Simulation summary

Task: estimate the PBEsol result for NbW3C4 in Fmm2, no. 42.
Answer: volume 10.5 Å3/atom

Q: What does EAM (force field) give for FeCo3 in P-6m2?
A: The volume is 11.2 Å3/atom.

Q: What does r²SCAN+rVV10 give for ordered GeTe0.5Se0.5 in P4/mmm, no. 123 (-0.5% uniaxial strain along [110])?
A: The volume is 24.0 Å3/atom.

Q: What does r²SCAN give for CeAg3As2 in P-3m1?
A: The volume is 20.6 Å3/atom.

Task: estimate the r²SCAN+rVV10 result for ZnGeSe in P3m1, no. 156.
Answer: volume 19.3 Å3/atom

Q: What does r²SCAN give for La2Cu2Au3 in C2/m, no. 12 (at 1 GPa)?
A: The volume is 20.7 Å3/atom.

Q: What does HSE06+D3 give for La2PbI2 in R-3m, no. 166 (-0.5% biaxial strain in the (001) plane)?
A: The volume is 40.7 Å3/atom.

Task: estimate the TM result for Fe2InSi in P4/mmm (spins alternating (100) planes).
Answer: volume 12.7 Å3/atom

Task: estimate the HSE06+D3(BJ) result for Sb4Se3 in R-3m, no. 166 (-3% biaxial strain in the (0001) plane).
Answer: volume 25.7 Å3/atom

Q: What does r²SCAN give for Ti4CoNi8Al3 in P4/mmm, no. 123 (at 8 GPa)?
A: The volume is 11.8 Å3/atom.

Task: estimate the MACE-MPA-0 (machine-learned potential) result for K2TaNbO6 in Cm.
Answer: volume 13.4 Å3/atom

Task: estimate the PBEsol result for Co5PtCu in I4mm, no. 107.
Answer: volume 11.3 Å3/atom

Task: estimate the GAM result for AlIn in Pmma.
Answer: volume 20.4 Å3/atom

Q: What does MACE-MPA-0 (machine-learned potential) give for CaTlO3 in Pm-3m?
A: The volume is 15.4 Å3/atom.

Q: What does r²SCAN give for FePtF6 in P-31c (spins alternating (0001) planes) (remark: doubtful)?
A: The volume is 12.5 Å3/atom.

Q: What does PET-MAD-S 1.6+D3(BJ) (machine-learned potential) give for Ga6Al2Se5S3 in P3m1 (at 1 GPa)?
A: The volume is 22.6 Å3/atom.